Task: estimate the PBEsol ΔSCF on r²SCAN+rVV10 geometries result for a C atom (in C2H6N; bonded to 3 H and N; one of 2 alike) of the adsorbed product of the step SiMe3* → SiMe2* + Me* (earlier: SiMe3(NMe2) dissociates at its bond to NMe2) on pristine Mo(110) (at a coverage of 0.89/nm²) (remark: its lab check passed, but had no case like this; the product may have lower forms).
Answer: core-level C 1s binding energy (from the Fermi level, calibrated to one measured line) 285.34 eV

Task: estimate the PBEsol (partly with r²SCAN force constants) + T-matrix and Boltzmann transport result for vanadium on the Si site in zincblende GeSi (ordered cell, defect charge -1, 2S = 2, no phonon scattering by free carriers) (remark: the same calculation in r2SCAN missed its lab check on dopants that give free carriers; leaves out scattering by the defect's spin or reorientation; from a small supercell, whose images affect the defect strongly; the real, disordered material conducts heat much less well).
Answer: threshold defect concentration (lowering the lattice thermal conductivity at 300 K by 10%) 2.6e+18 cm⁻³ and threshold defect concentration (lowering the lattice thermal conductivity at 300 K by 50%) 5.2e+19 cm⁻³

Task: estimate the PBEsol on rescaled r²SCAN geometries result for a freestanding (100) thin film (t = 0.5 nm) of NbP [I41md, #109] (at 300 K, for charge transport in the [001] direction in a slab of 3 atomic planes) (remark: not checked against measurements; functionals differ widely on its moments).
Answer: ballistic conductance per width (Fermi level shifted by -0.2 eV) 1.79 G₀/nm, ballistic conductance per width (Fermi level shifted by -0.1 eV) 1.29 G₀/nm, ballistic conductance per width (Fermi level shifted by +0.1 eV) 1.57 G₀/nm and ballistic conductance per width (Fermi level shifted by +0.2 eV) 1.45 G₀/nm

Q: What does HSE06 on r²SCAN geometries give for a Zn atom (bonded to 5 O; to 4 O without the defect; 2.40 Å from the defect) at interstitial H (charge -1; as a hydroxyl; nearest metals Zn at 2.4 Å, Zn at 2.4 Å, Ga at 3.1 Å, In at 3.4 Å and Ga at 3.4 Å) in amorphous indium gallium zinc oxide with an atomic ratio of In:Ga:Zn = 1:1:4 (remark: such values missed their lab check; a learned potential made the glass; metals trap two of the electrons, and in HSE06 such forms are almost never as stable as charge +1)?
A: The quadrupole coupling C_Q of ⁶⁷Zn is 16.3 MHz.

Q: What does r2SCAN give for an O atom (bonded to 2 In and 1 Zn; 3.13 Å from the defect) at an O vacancy (charge +2; the missing O was bonded to 2 In and 1 Ga; nearest metals In at 1.9 Å, In at 2.5 Å, Ga at 2.7 Å, Ga at 3.4 Å and In at 3.8 Å) in underdense amorphous InGaZnO4 of density 4.75 g/cm³ (remark: not checked against measurements; a learned potential made the glass; without the cell's charged background, about 0.2 eV higher per unit of positive charge; with the core hole its sign may differ)?
A: The initial-state O 1s binding-energy shift (relative to its element's mean in the defect-free film) is 0.01 eV and the initial-state O 1s binding-energy shift (relative to the same atom without the defect) is 0.24 eV.

Task: estimate the r²SCAN on r²SCAN+rVV10 geometries result for the (21-30)-plane 180° domain wall of wz-Al0.667Y0.333N (array of kinks spaced 2.5 cells apart on an IDB*, wall moves as the kinks move, one random distribution of the atoms over 216 sites) (remark: not checked against measurements).
Answer: wall energy 213 mJ/m²

Q: What does PBE0-D3(BJ)//ωB97X-D3(BJ) give for gaseous Te(OMe) (name: methoxotellurium) (remark: not checked against measurements)?
A: The vertical ionization energy is 8.39 eV, the adiabatic ionization energy is 8.29 eV, the vertical electron affinity is 1.66 eV, the adiabatic electron affinity is 1.83 eV and the anion vertical detachment energy is 1.88 eV.

Task: estimate the PW6B95-D3(BJ)//ωB97X-D3(BJ) result for the gas-phase reaction HfCp2Cl2 + SiH3NHSiH3 → Hf(N(SiH3)2)Cp2Cl + HCl (second reactant: a molecular model of an imide bridge; surface modeled: silicon nitride) (remark: not checked against measurements; the saddle lies below the separated products).
Answer: activation enthalpy at 298 K (from separated reactants, singlet path) 56.5 kJ/mol

Q: What does HSE06-D3(BJ)//r²SCAN+rVV10 give for the reaction [C5H7O2]* + HfCp2Me2 → Me* + [C5H7O2]Hf(C5H5)2Me (HfCp2Me2 = bis(cyclopentadienyl)dimethylhafnium) at a full inhibitor layer of acetylacetone (enol) (bound by Hacac + NH2* → C5H7O2* + NH3; 3.4 per nm²) on amorphous Si3N4 with 4.3 NH2 and 4.3 NH per nm² (1.16 nm² cell) (remark: not checked against measurements; from a constrained structure, not a true saddle; its edge-sharing tetrahedra may be unusually reactive; one patch of a glass that a learned potential made; the slab has a lower form)?
A: The transition-state energy (relative to the separated reactants) is 4.50 eV and the activation barrier (from the adsorbed state) is 5.27 eV.

Q: What does harmonic transition-state theory on rev-vdW-DF2 give for the reaction Ta(N(CH3)2)2(NH3)* → Ta(N(CH3)2)2(NH2)* + H* on N-terminated ε-TaN(10-11) (remark: this method missed its lab check on barriers)?
A: The log10 of the forward rate constant in s⁻¹ (200 °C) is 6.9, the log10 of the forward rate constant in s⁻¹ (300 °C) is 7.8, the log10 of the forward rate constant in s⁻¹ (400 °C) is 8.5 and the log10 of the backward rate constant in s⁻¹ (300 °C, per site at unit coverages) is -4.3.

Task: estimate the PBEsol result for Re on Co's site in B20 CoSi [P213] (remark: not checked against measurements).
Answer: lowest principal value of the elastic dipole (positive if it expands the crystal) 12.1 eV, middle principal value of the elastic dipole (positive if it expands the crystal) 12.7 eV and highest principal value of the elastic dipole (positive if it expands the crystal) 12.7 eV

Q: What does scalar-relativistic LDA give for a neutral Sc atom interacting with a neutral Os atom in vacuum (lowest electronic state found, head-on collision, vs. center-of-mass energy) (remark: not checked against measurements)?
A: The distance of closest approach (at 300 eV) is 0.838 Å, the distance of closest approach (at 1000 eV) is 0.622 Å and the distance of closest approach (at 3000 eV) is 0.4442 Å.

Task: estimate the r²SCAN+rVV10 result for hexagonal wurtzite Al0.67Sc0.33N with a cation-site Mg fraction of 8.33% and an anion-site O fraction of 8.33% (fully relaxed, single Al28Sc16Mg4N44O4 SQS).
Answer: mean Born effective charge of N (perpendicular to c) -2.74 e, mean Born effective charge of N (along c) -2.90 e, mean Born effective charge of O (perpendicular to c) -2.28 e and mean Born effective charge of O (along c) -2.51 e

Task: estimate the PBEsol ΔSCF on r²SCAN+rVV10 geometries result for a C atom (in C5H7O2; bonded to 3 H and C; one of 2 alike) of reacted acetylacetone (enol) (split into C5H7O2 (on Hf) and H (on O)) on clean m-HfO2(-111) (at a coverage of 0.76/nm²) (remark: its lab check passed, but had no case like this; other products may be lower).
Answer: core-level C 1s binding energy (from the vacuum level of the adsorbate-free surface, calibrated to one measured line) 290.22 eV

Q: What does r²SCAN ΔSCF give for a complex of Al on the Si site and a C-site vacancy (Al_Si–V_C) in 4H-SiC (4H polytype, charge +1, on the C site with 4 Si at 1.89 Å and the Si site with 4 C at 1.88 to 1.89 Å, atom: Si with 3 C at 1.86 Å, 2.0 Å from the defect) (remark: such values missed their lab check; the frozen core may make Si's shifts 10 to 20% too large)?
A: The core-level Si 2p binding-energy shift (relative to the same site in the perfect crystal) is 0.57 eV, the core-level Si 2p binding-energy shift (relative to the mean over Si's sites in the perfect crystal) is 0.59 eV, the initial-state part of the Si 2p shift (relative to the same site in the perfect crystal) is 1.04 eV and the final-state (screening) part of the Si 2p shift (relative to the same site in the perfect crystal) is -0.47 eV.

Q: What does CCSD(T)//ωB97X-D3(BJ) give for the gas-phase DEA channel IrCl2(OH) + e⁻ → IrCl2⁻ + OH (remark: not checked against measurements; a ground state's spin is unsure)?
A: The thermochemical threshold energy at 0 K is -0.46 eV.

Q: What does r²SCAN (VASP) give for Ga replacing In at the coherent twin interface with (111) twin plane in InP [F-43m, #216] (ortho-twin, in the 0 charge state)?
A: The relaxation volume (far from the fault) is -13.4 Å³.

Task: estimate the rev-vdW-DF2 result for the reaction cyclo[CH2CH2CHCHCH]* → CpH* + H* on Al-terminated Al3Ti(110) (remark: not checked against measurements).
Answer: reaction energy (each species adsorbed separately) 0.37 eV

Task: estimate the PBEsol on HSE06 geometries result for Cu on Ga's site with added H (charge 0; spin moment 1 μB; 1.6 Å into the amorphous InGaZnO4 from the interface; nearest its centre are O at 1.0 Å, H at 1.3 Å and Cu at 1.3 Å) in a stack of a-Al2O3 on a-InGaZnO4 (remark: atoms' shifts narrowly missed their lab check; one small model of the interface).
Answer: initial-state O 1s binding-energy shift caused by the defect (one atom 3.2 Å from the defect's centre) 0.21 eV, initial-state O 1s binding-energy shift caused by the defect (one atom 3.3 Å from the defect's centre) 0.09 eV, initial-state Al 2p binding-energy shift caused by the defect (one atom 3.5 Å from the defect's centre) 0.22 eV, initial-state O 1s binding-energy shift caused by the defect (one atom 3.5 Å from the defect's centre) 0.09 eV and initial-state Zn 2p binding-energy shift caused by the defect (one atom 3.7 Å from the defect's centre) -0.14 eV

Task: estimate the PBEsol on r²SCAN+rVV10 geometries result for an unsupported (100) nanosheet comprising 5 cationic layers of c-ZrO2 (Fm-3m) (bare surfaces, constrained to its original symmetry) (remark: not checked against measurements; keeps its phase only while its symmetry is held).
Answer: surface energy (mean of both faces) 1.73 J/m², energy relative to the bulk monoclinic (P21/c) phase 699.6 meV per cation and magnitude of the difference between its faces' vacuum levels 0.00 eV

Task: estimate the PBE0-D3(BJ)//ωB97X-D3(BJ) result for gaseous Ga(GeH3)Cl2 (name: dichloro(germyl)gallium) (remark: not checked against measurements).
Answer: vertical ionization energy 10.22 eV, adiabatic ionization energy 9.49 eV, vertical electron affinity 0.42 eV, adiabatic electron affinity 1.56 eV and anion vertical detachment energy 2.59 eV

Q: What does HSE06 ΔSCF on r²SCAN geometries give for an In atom (with a share of the trapped electrons; neighbours O at 2.09, 2.13, 2.18 and 2.41 Å; nearest metal In at 2.86 Å; 1.47 Å from the defect) at an O vacancy (charge 0; the missing O was bonded to 3 In and 1 Ga; nearest metals In at 1.5 Å, In at 1.9 Å, Ga at 2.4 Å, In at 2.8 Å and Zn at 3.2 Å) in amorphous indium gallium zinc oxide with an atomic ratio of In:Ga:Zn = 2:1:1 (remark: not checked against measurements; a learned potential made the glass; includes a lasting rearrangement of the glass)?
A: The core-level In 3d binding-energy shift (relative to its element's mean in the defect-free film) is -0.22 eV.

Task: estimate the transition-state theory with Eckart tunneling on ωB97M-V//ωB97X-D3(BJ) result for the vapor-phase conversion of Zn(C2H5)2 to Zn(CH3N(CH3)NH)(C2H5) by protonolysis with (CH3)2NNH2 (byproduct C2H6) (remark: this method missed its lab check on rates).
Answer: log10 of the reaction probability per collision (100 °C, high-pressure limit) -18.0, log10 of the reaction probability per collision (200 °C, high-pressure limit) -15.7, log10 of the reaction probability per collision (300 °C, high-pressure limit) -14.1 and log10 of the reaction probability per collision (400 °C, high-pressure limit) -12.9

Task: estimate the PBEsol result for a single Cu adatom on W(110) with Sn in a quarter of its top layer (remark: the same calculation in r2SCAN+rVV10 missed its lab check on metal adatoms; the added element's arrangement is assumed).
Answer: adsorption energy from the free atom (negative if bound) -3.598 eV